Simulation summary

Formula; Space group; Case; Theory; Remark; Result
InAs; F-43m; Se on As's site at the coherent twin boundary on (111), a rotation twin, charge +1; HSE06 on r2SCAN geometries; not checked against measurements; segregation energy (on the site nearest the fault plane, negative if bound, from the side of the polar fault on which the guest's energy is lower) -0.013 eV
AlAs; F-43m, cubic; Cu in an interstitial site at the intrinsic (111) stacking fault, q = +1; DFT (r2SCAN); not checked against measurements; "segregation energy (on the lowest site in the fault, negative if bound, from the side of the polar fault on which the guest's energy is lower) 0.077 eV; segregation energy (on the lowest site near the fault, negative if bound, from the side of the polar fault on which the guest's energy is lower) -0.004 eV"
W; Im-3m; Bi on W's site at the top of the slip by 1/2[11-1] on (112); PBEsol on r2SCAN geometries; not checked against measurements; segregation energy (on the site nearest the fault plane, negative if bound) -1.634 eV
Ir; Fm-3m, cubic; Pb replacing Ir at the peak of the γ-surface path for a 1/6[11-2] displacement on (111); RPBE on r2SCAN geometries; not checked against measurements; segregation energy (on the site nearest the fault plane, negative if bound) -0.441 eV
RuAl; Pm-3m, cubic; Ni substituting for Ru at the (110) antiphase boundary, displacement vector 1/2[1-11], after lateral displacement from the ideal structure; DFT (r2SCAN); not checked against measurements; "segregation energy (on the site nearest the fault plane, negative if bound) 0.498 eV; segregation energy (on the lowest site near the fault, negative if bound) -0.031 eV"
ZnSe; F-43m; Te on Se's site at the intrinsic stacking fault on (111), charge 0; HSE06 on r2SCAN geometries; not checked against measurements; segregation energy (on the site nearest the fault plane, negative if bound) -0.003 eV
Au; Fm-3m, cubic; As substituting for Au at an intrinsic stacking fault (ISF) on (111); RPBE on rescaled r2SCAN geometries (VASP); not checked against measurements; segregation energy (on the site nearest the fault plane, negative if bound) -0.057 eV
Al; Fm-3m, cubic; Ta substituting for Al at the (111) coherent twin boundary; PBEsol on rescaled r2SCAN geometries (VASP); "not checked against measurements; the reference site may not be converged"; segregation energy (on the site nearest the fault plane, negative if bound) -0.054 eV
Mo; Im-3m; Nb on Mo's site at the top of the slip by 1/2[11-1] on (112); RPBE on r2SCAN geometries; not checked against measurements; segregation energy (on the site nearest the fault plane, negative if bound) 0.033 eV
SiC; P63mc; P on C's site at the single Shockley stacking fault (3,1) on (0001), 4H polytype, Zhdanov numbers counted towards the Si face, charge +1; HSE06 on r2SCAN geometries (VASP); "not checked against measurements; uncertain by about 0.005 eV from the potential step across the fault"; "segregation energy (on the site nearest the fault plane, negative if bound, from the bulk's cubic site, from the side of the polar fault on which the guest's energy is lower) 0.102 eV; segregation energy (on the lowest site near the fault, negative if bound, from the bulk's cubic site, from the side of the polar fault on which the guest's energy is lower) 0.010 eV"
GaN; P6_3mc, hexagonal; Zn replacing Ga at the I_2 fault, (0001) plane,, q = -1; HSE06 on r2SCAN geometries; not checked against measurements; "segregation energy (on the site nearest the fault plane, negative if bound, from the side of the polar fault on which the guest's energy is lower) 0.080 eV; segregation energy (on the lowest site near the fault, negative if bound, from the side of the polar fault on which the guest's energy is lower) 0.001 eV"
Ge in place of one Ir atom 0.6 Å below the Si-terminated IrSi(011) surface; -; axes b < a < c, Ge relaxes off the site; r2SCAN+rVV10 on rescaled rev-vdW-DF2 geometries; "the same calculation in rev-vdW-DF2 missed its lab check on pure metals; metastable, as the impurity lies lower away from the site; reference state: a whole plane shifted sideways, so it may depend on the slab's size"; segregation energy (from the like site 3.5 Å deep, negative if this site is favored) -1.12 eV
Ti; P6_3/mmc, hexagonal; C interstitial at the (0001) I2 stacking fault; RPBE on r2SCAN geometries; "not checked against measurements; may be too low, as whole planes slid"; segregation energy (on the lowest site in the fault, negative if bound) -0.155 eV
WSi2; I4/mmm, tetragonal; Cu_W at the (110) stacking fault, displacement vector 1/4[1-11]; DFT (r2SCAN); not checked against measurements; "segregation energy (on the site nearest the fault plane, negative if bound) 0.480 eV; segregation energy (on the lowest site near the fault, negative if bound) -0.319 eV"
Ru; P6_3/mmc, hexagonal; S substituting for Ru at the (10-11) coherent twin boundary; PBEsol on r2SCAN geometries; "not checked against measurements; a lower structure may be missing"; segregation energy (on the tighter site in the fault plane, negative if bound) -1.099 eV
Os; P6_3/mmc, hexagonal; O interstitial at the (0001) I2 stacking fault; RPBE on r2SCAN geometries; not checked against measurements; segregation energy (on the lowest site in the fault, negative if bound) -1.534 eV
Cu in place of one Si atom 0.6 Å below the Ni-terminated δ-Ni2Si(100) surface; -; axes b < a < c; BEEF-vdW on rescaled rev-vdW-DF2 geometries; the same calculation in rev-vdW-DF2 missed its lab check on pure metals; segregation energy (from the like site 3.5 Å deep, negative if this site is favored) 0.22 eV
Al/Co-terminated CoAl(110) with one outermost Al atom replaced by Ru; -; -; rev-vdW-DF2; "this method missed its lab check on pure metals; magnetic, but relaxed without spin; reference state: magnetic, but relaxed without spin"; segregation energy (from the like site 4.1 Å deep, negative if this site is favored) -0.47 eV
substitutional Zn at the Co site 0.9 Å below the Co/Si-terminated CoSi(100) surface; -; Zn moves off-site on relaxation; BEEF-vdW on rescaled rev-vdW-DF2 geometries; the same calculation in rev-vdW-DF2 missed its lab check on pure metals; segregation energy (from the like site 4.3 Å deep, negative if this site is favored) -1.11 eV
O_Cu defect 1.0 Å beneath the Al-terminated (001) surface of θ-CuAl2; -; O moves off-site on relaxation; r2SCAN+rVV10 on rescaled rev-vdW-DF2 geometries; "the same calculation in rev-vdW-DF2 missed its lab check on pure metals; reference state: metastable, as the impurity lies lower away from the site"; segregation energy (from the like site 3.5 Å deep, negative if this site is favored) -1.40 eV
single C-for-Si substitution in the terminating Si plane of CoSi2(111); -; -; rev-vdW-DF2; "this method missed its lab check on pure metals; the thin clean slab is slightly more stable with its upper planes slid; reference state: a whole plane shifted sideways, so it may depend on the slab's size"; segregation energy (from the like site 6.1 Å deep, negative if this site is favored) -0.41 eV
GaP; F-43m, cubic; In substituting for Ga at the (110) antiphase boundary, translated along the interface relative to the ideal geometry, total charge 0; r2SCAN (VASP); "not checked against measurements; the reference site may not be converged"; "segregation energy (on the site nearest the fault plane, negative if bound) 0.031 eV; segregation energy (on the lowest site near the fault, negative if bound) -0.085 eV"
MoSi2; I4/mmm; Sb on Si's site at the stacking fault on (110), with a shift of 1/4[1-11]; PBEsol on r2SCAN geometries; not checked against measurements; "segregation energy (on the site nearest the fault plane, negative if bound) 0.318 eV; segregation energy (on the lowest site near the fault, negative if bound) 0.037 eV"
GaSb; F-43m; Sn on Sb's site at the intrinsic stacking fault on (111), charge -1; PBEsol on r2SCAN geometries; not checked against measurements; "segregation energy (on the site nearest the fault plane, negative if bound, from the side of the polar fault on which the guest's energy is lower) 0.035 eV; segregation energy (on the lowest site near the fault, negative if bound, from the side of the polar fault on which the guest's energy is lower) 0.011 eV"